Relaxed structures from a DFT study of interstitial Na near the interface of amorphous HfO2 on amorphous InGaZn4O7

They can include metastable forms and reference structures, such as a clean host or a free molecule. Learned potentials proposed many of the starting structures, and made any amorphous part.

A periodic cell (Ga11Hf40In11NaO157Zn44, charge +1), relaxed in r2SCAN:
264
Lattice="11 0 0 0 11 0 0 0 26.5684" pbc="T T T"
O 4.493 8.591 0.104
Na 6.454 7.304 0.542
O 10.924 7.072 0.595
O 3.018 6.461 0.654
In 1.5 2.513 0.841
O 6.877 9.261 0.816
O 9.757 9.534 0.872
Zn 8.428 5.74 1.124
Zn 0.233 10.771 1.054
O 6.276 5.312 1.301
Zn 5.862 1.803 1.36
Zn 2.975 8.374 1.419
O 5.109 0.009 1.52
O 1.319 4.479 1.493
O 1.891 9.912 1.552
In 8.091 10.684 1.552
Zn 4.473 5.864 1.933
O 10.841 1.598 1.981
Zn 3.311 0.061 2.208
Zn 10.142 8.032 2.214
O 7.771 1.565 2.356
Zn 5.683 9.235 2.447
O 2.574 1.848 2.517
O 8.883 4.236 2.466
O 5.278 3.18 2.584
O 8.518 7.03 2.565
Ga 9.319 2.449 2.697
Zn 6.811 4.235 2.843
O 4.447 7.788 2.759
Zn 1.513 5.217 3.234
O 3.494 5.464 3.626
O 7.135 10.027 3.587
Zn 0.948 1.895 3.717
O 0.151 6.511 3.692
In 3.689 3.189 3.813
O 10.274 9.187 3.935
O 4.02 10.583 4.036
In 9.049 5.793 4.157
Zn 5.812 0.269 4.373
Ga 3.787 7.162 4.442
O 9.95 1.959 4.458
O 1.706 3.567 4.465
O 2.273 8.354 4.547
O 7.165 4.82 4.663
Zn 8.227 8.942 4.75
Zn 10.19 10.998 4.701
Ga 0.471 7.967 4.766
O 1.269 0.32 5.098
O 5.027 2.067 5.074
Ga 2.757 10.05 5.188
Zn 6.365 3.345 5.561
O 8.258 7.254 5.654
O 5.09 7.404 5.693
O 10.003 4.985 5.868
Zn 0.998 4.714 5.952
Zn 9.546 3.089 6.114
Zn 6.534 6.141 6.131
O 8.926 10.422 6.092
O 2.27 6.057 6.427
O 6.049 10.842 6.373
O 0.08 7.968 6.554
Ga 1.187 1.379 6.655
Zn 4.683 1.256 6.792
O 7.783 2.425 6.756
Zn 5.356 8.995 6.772
O 0.429 3.008 6.928
O 5.352 4.529 6.893
O 3.341 9.548 6.891
Ga 7.703 0.52 6.96
In 9.462 6.613 7.338
O 2.851 1.158 7.413
Zn 10.268 9.588 7.4
Zn 3.687 5.288 7.485
Zn 1.931 7.591 7.635
O 0.085 0.341 7.709
O 7.62 5.559 7.959
O 6.355 8.355 8.357
O 5.25 2.017 8.504
In 6.574 3.676 8.454
Ga 2.673 10.463 8.471
Zn 0.656 3.908 8.724
O 10.689 5.59 8.727
O 9.412 8.41 8.744
O 7.727 0.276 8.761
O 1.433 9.106 8.803
O 2.615 4.139 8.912
O 3.51 6.912 8.885
Zn 3.326 2.356 9.217
Ga 0.243 0.948 9.454
Zn 4.643 8.372 9.479
In 6.739 6.479 9.618
O 4.202 10.262 9.601
Zn 5.747 0.568 9.664
O 2.045 0.772 9.836
O 10.687 2.622 9.82
In 7.72 9.356 9.807
O 5.366 4.894 10.034
In 10.963 8.96 10.34
Zn 8.289 1.365 10.429
O 7.383 3.128 10.413
O 10.112 10.893 10.392
In 3.304 5.509 10.461
Ga 10.293 5.928 10.467
O 8.44 6.133 10.875
O 6.065 8.011 10.875
O 4.098 2.088 11.038
O 0.566 7.114 11.056
O 6.92 10.993 11.105
Zn 5.591 3.352 11.377
O 8.955 8.872 11.502
In 3.324 10.984 11.535
Zn 8.424 4.285 11.645
O 10.422 4.568 11.728
Zn 10.777 2.645 11.781
O 1.583 9.783 11.914
O 2.29 4.589 12.077
O 3.725 6.881 12.114
Zn 2.08 7.947 12.176
O 9.091 1.612 12.295
Zn 9.412 10.64 12.253
Zn 2.756 2.668 12.397
Zn 8.303 7.395 12.553
Ga 5.171 7.953 12.595
O 4.711 9.744 12.587
Zn 6.38 10.78 12.95
O 1.025 1.822 12.967
Zn 0.572 5.449 13.076
O 5.145 4.011 13.164
O 6.554 7.022 13.424
O 3.704 0.944 13.456
O 8.18 4.111 13.564
Zn 3.494 5.132 13.599
Zn 1.044 10.869 13.692
O 6.541 1.617 13.777
O 1.387 7.121 13.776
Ga 8.271 2.279 13.863
O 9.55 6.668 13.884
O 10.211 9.975 13.877
Zn 6.48 5.085 13.983
Zn 10.747 8.126 14.329
O 7.166 9.582 14.281
O 2.955 3.212 14.398
O 10.932 4.27 14.634
Zn 4.078 10.265 14.603
Hf 4.805 2.233 14.673
O 4.522 8.211 14.717
O 2.182 9.726 14.876
Hf 1.138 2.693 14.979
O 9.312 1.523 15.178
Hf 9.282 5.261 15.342
O 3.114 5.761 15.416
Hf 2.579 7.717 15.418
Hf 8.742 10.323 15.37
Hf 6.507 7.839 15.534
O 0.981 0.86 15.603
O 7.263 5.892 15.617
O 4.763 0.683 16.014
O 5.111 3.768 16.022
O 8.468 8.344 16.119
O 8.197 3.758 16.226
O 0.646 7.939 16.159
O 7.533 0.455 16.544
O 10.251 9.998 16.621
O 1.834 3.311 16.808
Hf 1.312 10.277 16.864
O 5.367 6.559 17.014
O 5.868 9.092 17.016
Hf 3.39 4.627 17.085
O 9.817 6.025 17.131
Hf 8.731 2.063 17.209
O 2.9 8.773 17.187
Hf 6.593 4.704 17.366
Hf 10.096 8.035 17.462
Hf 5.841 0.056 17.662
O 10.248 3.505 18.046
O 1.944 0.692 18.087
Hf 4.456 7.914 18.194
O 10.145 1.024 18.296
O 7.232 2.839 18.316
O 2.957 6.208 18.291
Hf 0.903 2.298 18.508
O 4.871 4.249 18.483
O 7.671 5.801 18.736
O 0.325 9.394 18.653
O 8.747 8.659 18.922
O 7.484 0.256 19.012
O 4.726 9.865 18.976
O 5.083 1.473 19.21
O 2.298 3.78 19.232
Hf 9.55 5.09 19.167
O 0.294 6.853 19.338
Hf 9.362 10.597 19.561
O 5.627 7.396 19.831
Hf 4.168 3.21 20.068
Hf 1.853 5.67 20.053
Hf 7.194 1.958 20.296
Hf 7.65 7.669 20.276
O 8.641 3.612 20.356
Hf 1.056 8.751 20.375
O 0.606 1.979 20.515
O 2.77 7.568 20.568
O 2.385 10.292 20.564
Hf 4.347 10.954 20.562
O 10.932 4.659 20.73
O 8.97 1.097 20.848
O 8.981 6.39 20.902
O 5.889 3.405 21.075
O 10.865 10.324 21.062
O 3.317 1.653 21.18
O 3.574 5.004 21.179
O 8.345 9.489 21.319
O 6.156 0.5 21.438
Hf 9.988 2.721 21.563
Hf 4.665 7.369 21.657
Hf 1.562 0.699 21.822
O 4.711 9.42 21.896
O 10.903 7.976 22.091
O 6.705 7.943 22.157
O 1.394 5.96 22.296
Hf 10.228 5.868 22.413
O 7.86 2.529 22.639
O 5.703 5.875 22.695
Hf 6.601 10.009 22.715
O 1.72 3.264 22.947
Hf 6.525 4.048 22.917
Hf 9.876 9.858 22.859
O 10.821 1.126 22.958
O 1.622 9.709 22.999
Hf 2.943 4.686 23.122
O 10.295 3.93 23.202
O 3.526 7.288 23.342
O 8.26 5.473 23.35
Hf 1.486 7.709 23.486
O 4.608 3.473 23.596
O 8.277 10.866 23.592
O 2.343 0.993 23.763
O 8.766 8.255 23.893
Hf 7.093 7.019 24.046
O 5.723 0.598 24.225
Hf 0.52 2.483 24.48
O 10.951 6.712 24.508
O 6.08 8.878 24.514
Hf 7.766 1.542 24.614
O 10.791 9.595 24.736
Hf 4.029 1.87 24.799
O 7.156 3.594 24.919
Zn 9.126 4.196 24.871
O 2.452 5.675 24.855
Hf 1.834 10.432 24.985
O 9.539 2.132 25.11
O 5.605 6.152 25.305
O 2.155 8.416 25.305
Hf 3.882 7.18 25.426
O 2.361 2.917 25.561
O 3.647 0.015 25.743
Hf 9.828 8.059 25.678
O 10.961 4.133 25.765
O 8.311 6.659 25.949
O 0.816 0.865 26.046
Hf 5.593 10.258 26.044
Zn 5.857 4.337 26.206
O 7.229 0.634 26.356
O 5.007 2.606 26.352
Hf 1.107 5.639 26.42

A periodic cell (Ga11Hf40In11NaO157Zn44, charge +1), relaxed in r2SCAN:
264
Lattice="11 0 0 0 11 0 0 0 26.5684" pbc="T T T"
O 4.454 8.64 0.118
O 2.844 6.619 0.598
O 10.694 6.819 0.637
In 1.542 2.53 0.81
O 6.857 9.129 0.826
Na 6.712 6.967 0.928
O 9.769 9.468 0.943
O 7.397 4.505 1.001
Zn 6.238 1.805 1.119
Zn 0.186 10.791 1.057
Zn 9.05 5.508 1.161
O 1.54 4.513 1.42
Zn 2.932 8.462 1.426
O 1.929 10.044 1.44
O 5.266 0.09 1.563
In 8.057 10.592 1.615
O 10.895 1.558 2.01
Zn 3.795 5.763 1.998
Zn 3.41 0.153 2.1
O 7.835 1.622 2.333
O 4.842 4.194 2.305
Zn 9.994 7.992 2.293
Zn 5.625 9.158 2.419
O 2.657 1.914 2.481
O 8.412 6.873 2.517
O 9.774 4.279 2.728
Zn 6.673 4.484 2.71
O 4.345 7.74 2.748
Ga 9.406 2.486 2.757
Zn 0.955 5.02 3.18
O 7.11 9.992 3.563
Zn 1.008 1.775 3.677
In 3.571 3.414 3.746
O 0.011 6.641 3.678
O 3.009 5.603 3.815
O 10.166 9.22 3.982
O 3.991 10.567 3.959
Zn 5.763 0.288 4.25
In 9.006 5.781 4.194
O 1.551 3.498 4.448
O 9.889 1.902 4.52
O 7.12 4.782 4.515
Ga 3.651 7.212 4.46
O 2.184 8.437 4.584
Zn 10.108 0.005 4.728
O 4.979 2.189 4.841
Ga 0.403 8.024 4.802
Zn 8.165 8.957 4.817
O 1.249 0.335 5.092
Ga 2.742 10.111 5.165
Zn 6.345 3.368 5.523
O 8.155 7.236 5.668
O 5.007 7.455 5.67
Zn 0.974 4.706 5.944
O 9.961 5.011 5.916
Zn 9.533 3.099 6.104
Zn 6.449 6.188 6.107
O 8.841 10.421 6.133
O 5.991 10.947 6.267
Ga 1.153 1.423 6.628
Zn 4.624 1.365 6.642
O 2.155 6.052 6.561
O 10.985 7.99 6.579
O 7.731 2.477 6.732
Zn 5.317 9.061 6.746
O 5.333 4.583 6.837
Ga 7.629 0.572 6.938
O 3.369 9.674 6.861
O 0.386 3.034 6.959
O 2.832 1.249 7.363
In 9.413 6.623 7.356
Zn 10.203 9.622 7.421
Zn 3.664 5.324 7.497
O 0.073 0.357 7.688
Zn 1.786 7.524 7.756
O 7.588 5.574 7.974
O 6.32 8.405 8.326
O 5.225 2.052 8.407
In 6.55 3.702 8.432
Ga 2.661 10.496 8.438
O 7.67 0.314 8.737
Zn 0.652 3.956 8.731
O 10.697 5.651 8.744
O 9.369 8.433 8.766
O 1.423 9.125 8.799
O 2.612 4.161 8.93
O 3.492 6.925 8.915
Zn 3.315 2.371 9.176
Ga 0.229 0.983 9.428
Zn 4.623 8.396 9.453
Zn 5.718 0.612 9.606
In 6.728 6.501 9.629
O 4.188 10.29 9.581
O 2.033 0.786 9.794
O 10.694 2.654 9.826
In 7.682 9.391 9.807
O 5.364 4.904 10.022
In 10.943 8.997 10.34
Zn 8.268 1.379 10.43
O 7.375 3.144 10.398
O 10.091 10.93 10.37
In 3.312 5.512 10.479
Ga 10.286 5.959 10.486
O 8.431 6.151 10.886
O 6.053 8.04 10.859
O 4.101 2.094 10.999
O 6.879 0.031 11.082
O 0.551 7.159 11.064
Zn 5.591 3.355 11.368
O 8.934 8.914 11.506
In 3.335 10.996 11.512
Zn 8.426 4.291 11.635
O 10.426 4.588 11.732
Zn 10.788 2.661 11.783
O 1.59 9.809 11.906
O 2.298 4.591 12.093
O 3.728 6.892 12.122
Zn 2.081 7.966 12.166
O 9.092 1.629 12.289
Zn 9.426 10.668 12.255
Zn 2.772 2.667 12.398
Zn 8.314 7.422 12.556
Ga 5.174 7.964 12.595
O 4.711 9.754 12.588
Zn 6.388 10.79 12.938
O 1.031 1.835 12.976
Zn 0.586 5.451 13.082
O 5.152 4.016 13.157
O 3.721 0.966 13.435
O 6.563 7.03 13.412
O 8.191 4.117 13.56
Zn 3.499 5.13 13.619
Zn 1.059 10.884 13.694
O 6.552 1.623 13.781
O 1.403 7.128 13.768
Ga 8.28 2.286 13.866
O 9.561 6.677 13.878
O 10.229 9.985 13.871
Zn 6.489 5.091 13.971
Zn 10.763 8.133 14.321
O 7.177 9.59 14.274
O 2.969 3.217 14.405
O 10.948 4.275 14.639
Zn 4.093 10.278 14.592
Hf 4.819 2.237 14.679
O 4.541 8.213 14.713
O 2.202 9.74 14.876
Hf 1.156 2.702 14.995
O 9.323 1.52 15.173
Hf 9.291 5.265 15.333
O 3.12 5.767 15.439
Hf 2.598 7.725 15.406
Hf 8.756 10.326 15.366
Hf 6.522 7.838 15.528
O 0.994 0.868 15.621
O 7.273 5.89 15.61
O 4.782 0.678 16.009
O 5.127 3.772 16.024
O 0.664 7.946 16.148
O 8.484 8.341 16.103
O 8.218 3.756 16.226
O 7.553 0.45 16.551
O 10.262 9.996 16.622
O 1.866 3.309 16.824
Hf 1.326 10.266 16.865
O 5.383 6.545 17.017
O 5.894 9.081 17.02
Hf 3.408 4.64 17.113
O 9.833 6.018 17.124
Hf 8.757 2.059 17.212
O 2.919 8.751 17.186
Hf 6.614 4.688 17.366
Hf 10.107 8.027 17.448
Hf 5.86 0.046 17.667
O 10.28 3.494 18.043
O 1.97 0.667 18.1
Hf 4.482 7.898 18.199
O 10.165 1.008 18.296
O 7.254 2.822 18.315
O 2.995 6.206 18.352
Hf 0.926 2.274 18.515
O 4.896 4.231 18.488
O 0.353 9.361 18.646
O 7.696 5.789 18.74
O 8.768 8.625 18.915
O 7.498 0.229 19.02
O 4.74 9.849 18.978
O 5.111 1.45 19.222
Hf 9.587 5.08 19.168
O 2.321 3.766 19.252
O 0.316 6.807 19.349
Hf 9.378 10.568 19.56
O 5.613 7.349 19.854
Hf 4.192 3.181 20.068
Hf 1.864 5.642 20.105
Hf 7.225 1.931 20.308
O 8.68 3.589 20.341
Hf 7.659 7.617 20.261
Hf 1.069 8.731 20.383
O 0.624 1.944 20.513
O 2.414 10.258 20.634
Hf 4.38 10.925 20.58
O 2.745 7.524 20.685
O 9.006 1.075 20.837
O 10.95 4.636 20.754
O 9 6.355 20.906
O 5.924 3.409 21.051
O 10.872 10.285 21.059
O 3.348 1.631 21.178
O 3.593 4.95 21.242
O 8.34 9.446 21.294
O 6.189 0.466 21.46
Hf 10.014 2.706 21.562
Hf 4.696 7.304 21.714
Hf 1.593 0.703 21.855
O 4.783 9.366 21.863
O 10.941 7.918 22.091
O 6.744 7.825 22.153
Hf 10.226 5.85 22.434
O 1.418 5.878 22.352
O 7.882 2.495 22.592
Hf 6.678 9.902 22.652
O 1.669 3.121 22.877
Hf 6.521 4.026 22.903
O 5.628 5.849 22.909
Hf 9.96 9.824 22.897
O 10.835 1.087 22.977
Hf 2.91 4.529 23.148
O 1.498 9.7 23.057
O 10.296 3.911 23.228
O 8.252 5.443 23.36
O 3.584 7.467 23.411
Hf 1.546 7.672 23.477
O 8.307 10.823 23.546
O 4.604 3.368 23.558
O 2.434 0.904 23.781
O 8.816 8.238 23.853
Hf 7.131 6.994 24.169
O 5.754 0.583 24.29
Hf 7.773 1.479 24.543
Hf 0.492 2.441 24.49
O 10.991 6.7 24.542
O 6.099 8.841 24.5
Hf 4.075 1.822 24.848
O 7.111 3.49 24.82
O 2.511 5.678 24.81
O 10.733 9.668 24.834
Zn 9.081 4.126 24.875
Hf 1.834 10.407 25.047
O 9.522 2.108 25.105
O 2.085 8.388 25.335
O 2.383 2.939 25.482
Hf 3.935 7.199 25.45
O 5.625 6.127 25.574
Hf 9.818 8.042 25.68
O 3.675 0.005 25.813
O 10.953 4.085 25.806
O 8.283 6.76 25.88
O 0.825 0.905 26.047
Hf 5.632 10.197 26.05
Zn 5.991 4.293 26.238
Hf 1.097 5.644 26.329
O 7.325 0.554 26.36
O 5.04 2.594 26.432

A periodic cell (Ga11Hf40In11NaO157Zn44, charge +1), relaxed in r2SCAN:
264
Lattice="11 0 0 0 11 0 0 0 26.5684" pbc="T T T"
O 4.676 8.552 0.162
O 2.943 6.625 0.56
O 10.696 7.043 0.613
In 1.532 2.748 0.707
Na 6.66 7.184 0.977
Zn 9.07 5.644 1.07
O 9.853 9.6 1.132
Zn 0.184 10.951 1.066
Zn 6.136 1.688 1.226
O 1.962 10.09 1.164
Zn 2.986 8.497 1.325
O 1.387 4.681 1.405
O 5.834 5.113 1.46
In 7.939 10.395 1.538
O 5.446 10.747 1.455
Zn 3.508 0.237 1.653
Zn 4.231 6.025 1.912
O 10.973 1.746 1.96
O 7.948 1.344 2.297
O 2.725 1.949 2.282
Zn 10.17 8.056 2.337
O 8.878 4.17 2.441
O 8.544 6.936 2.464
Ga 9.361 2.385 2.674
Zn 6.791 4.163 2.79
O 4.166 7.831 2.866
O 5.63 2.547 2.97
Zn 5.329 9.344 2.98
Zn 1.44 5.266 3.185
O 7.166 9.683 3.393
Zn 1.077 1.888 3.6
O 3.461 5.437 3.644
In 3.719 3.278 3.661
O 0.152 6.624 3.687
O 4.074 10.728 3.828
O 10.282 9.241 4.043
In 8.959 5.804 4.147
Zn 5.621 0.924 4.194
O 1.661 3.596 4.322
O 9.949 1.976 4.456
O 7.076 4.846 4.611
Ga 3.597 7.096 4.627
Zn 10.168 0.067 4.699
O 2.246 8.499 4.686
Ga 0.472 8.031 4.838
Zn 8.238 8.98 4.781
O 1.355 0.456 5.038
Ga 2.841 10.217 5.069
O 4.635 2.391 5.336
Zn 6.208 3.465 5.615
O 5.066 7.533 5.64
O 8.221 7.264 5.66
Zn 1.027 4.739 5.835
O 10.009 5.046 5.809
O 6.09 0.058 6.057
Zn 9.528 3.152 6.053
Zn 6.485 6.251 6.088
O 8.898 10.46 6.089
O 2.359 6.14 6.241
Ga 1.177 1.478 6.611
O 0.063 7.948 6.615
Zn 5.434 9.168 6.642
O 7.751 2.535 6.714
Zn 4.589 1.175 6.832
O 3.555 9.981 6.784
Ga 7.674 0.627 6.881
O 0.428 3.114 6.876
O 5.401 4.739 6.966
In 9.444 6.628 7.337
Zn 10.25 9.645 7.394
O 2.757 1.329 7.524
Zn 3.671 5.348 7.496
O 0.047 0.429 7.641
Zn 1.796 7.519 7.705
O 7.698 5.569 8.032
O 6.336 8.462 8.258
Ga 2.666 10.565 8.45
O 5.245 2.067 8.474
In 6.592 3.711 8.454
O 7.653 0.335 8.686
Zn 0.651 3.952 8.691
O 10.785 5.694 8.698
O 9.402 8.462 8.728
O 1.43 9.194 8.702
O 3.426 6.963 8.841
O 2.61 4.227 8.888
Zn 3.313 2.431 9.212
Ga 0.225 0.996 9.406
Zn 4.638 8.413 9.355
In 6.766 6.506 9.624
O 4.181 10.304 9.581
Zn 5.719 0.629 9.66
O 10.688 2.674 9.79
In 7.709 9.416 9.752
O 1.997 0.784 9.882
O 5.362 4.947 10.044
In 10.971 9.029 10.313
O 10.064 10.947 10.327
Zn 8.276 1.391 10.407
O 7.381 3.161 10.415
In 3.303 5.557 10.467
Ga 10.324 5.973 10.45
O 6.047 8.059 10.789
O 8.475 6.168 10.872
O 4.088 2.124 11.014
O 0.592 7.18 10.994
O 6.914 0.028 11.075
Zn 5.58 3.387 11.373
O 8.945 8.917 11.468
In 3.305 10.995 11.524
Zn 8.45 4.315 11.632
O 10.453 4.599 11.699
Zn 10.787 2.663 11.759
O 1.552 9.802 11.897
O 2.308 4.606 12.086
O 3.719 6.937 12.067
Zn 2.063 7.971 12.171
Zn 9.413 10.666 12.238
O 9.095 1.634 12.278
Zn 2.749 2.669 12.398
Zn 8.331 7.441 12.542
Ga 5.183 7.975 12.535
O 4.718 9.76 12.565
Zn 6.385 10.797 12.933
O 1.012 1.835 12.966
Zn 0.578 5.437 13.091
O 5.141 4.023 13.17
O 3.71 0.951 13.434
O 6.562 7.049 13.369
O 8.186 4.12 13.546
Zn 3.482 5.098 13.641
Zn 1.027 10.88 13.698
O 6.543 1.626 13.775
O 1.381 7.117 13.757
Ga 8.274 2.287 13.855
Zn 6.487 5.114 13.94
O 9.547 6.676 13.873
O 10.197 9.981 13.866
Zn 10.745 8.132 14.334
O 7.162 9.597 14.277
O 2.944 3.197 14.403
O 10.923 4.268 14.633
Zn 4.075 10.263 14.588
Hf 4.804 2.23 14.682
O 4.522 8.21 14.708
O 2.177 9.72 14.855
Hf 1.126 2.688 14.999
O 9.31 1.527 15.175
Hf 9.264 5.264 15.329
O 3.089 5.75 15.442
Hf 2.578 7.711 15.398
Hf 8.741 10.319 15.382
Hf 6.497 7.848 15.522
O 0.984 0.846 15.609
O 7.242 5.896 15.588
O 4.765 0.668 16.005
O 5.09 3.756 16.036
O 0.643 7.92 16.149
O 8.462 8.34 16.111
O 8.182 3.761 16.22
O 7.537 0.445 16.565
O 10.261 9.977 16.621
O 1.823 3.285 16.821
Hf 1.312 10.25 16.866
O 5.36 6.545 17.01
O 5.875 9.075 17.032
Hf 3.361 4.621 17.128
O 9.791 6.011 17.118
Hf 8.731 2.066 17.212
O 2.893 8.747 17.166
Hf 6.573 4.695 17.357
Hf 10.094 8.013 17.467
Hf 5.83 0.041 17.676
O 1.927 0.651 18.116
O 10.243 3.484 18.054
Hf 4.446 7.891 18.193
O 10.115 0.992 18.309
O 7.224 2.824 18.313
O 2.958 6.199 18.343
Hf 0.878 2.255 18.541
O 4.861 4.236 18.494
O 7.662 5.797 18.742
O 0.351 9.341 18.663
O 8.751 8.636 18.927
O 7.45 0.219 19.041
O 4.656 9.863 18.958
O 5.072 1.453 19.216
O 2.278 3.764 19.228
Hf 9.559 5.086 19.177
O 0.247 6.759 19.315
Hf 9.33 10.575 19.608
O 5.571 7.346 19.835
Hf 4.143 3.184 20.076
Hf 1.813 5.629 20.108
Hf 7.625 7.596 20.241
Hf 7.179 1.944 20.294
O 8.637 3.594 20.366
Hf 1.028 8.747 20.413
O 0.558 1.924 20.53
Hf 4.325 10.938 20.574
O 2.695 7.509 20.651
O 10.91 4.619 20.773
O 2.365 10.245 20.752
O 8.949 1.097 20.865
O 8.989 6.369 20.89
O 5.883 3.405 21.054
O 10.818 10.29 21.108
O 3.284 1.64 21.164
O 3.5 4.877 21.267
O 8.305 9.448 21.321
O 6.141 0.484 21.452
Hf 9.972 2.723 21.591
Hf 4.639 7.314 21.695
O 4.791 9.362 21.789
Hf 1.536 0.727 21.934
O 6.72 7.789 22.126
O 10.9 7.907 22.09
O 1.379 5.855 22.351
Hf 10.189 5.86 22.455
Hf 6.655 9.912 22.613
O 7.833 2.502 22.658
O 1.548 3.014 22.839
Hf 6.46 4.012 22.917
O 5.527 5.838 22.865
Hf 9.95 9.801 22.983
O 10.753 1.089 23.056
Hf 2.809 4.439 23.177
O 8.123 5.418 23.233
O 1.267 9.713 23.185
O 10.214 3.951 23.28
O 3.512 7.57 23.353
O 4.541 3.334 23.539
Hf 1.477 7.644 23.513
O 8.273 10.81 23.612
O 2.528 0.761 23.787
O 8.714 8.186 23.934
Hf 7.059 6.934 24.086
O 5.737 0.534 24.245
O 5.886 8.757 24.352
Hf 0.376 2.521 24.524
O 10.958 6.68 24.512
Hf 7.765 1.529 24.572
Hf 4.073 1.772 24.83
O 2.533 5.729 24.762
O 6.976 3.513 24.901
Zn 8.992 4.366 24.969
O 10.611 9.644 25.006
O 9.427 2.298 25.228
Hf 1.791 10.398 25.152
O 2.391 2.969 25.33
O 5.65 6.149 25.449
Hf 3.994 7.262 25.355
O 2.108 8.378 25.366
O 0.083 4.163 25.829
O 8.436 6.196 25.86
Hf 9.471 8.229 25.873
Hf 5.735 10.131 25.907
O 3.723 10.972 25.883
O 0.807 0.999 26.019
O 7.241 0.582 26.349
Zn 5.764 4.301 26.255
Hf 1.095 5.858 26.285
O 4.924 2.528 26.496
O 7.593 8.937 26.507
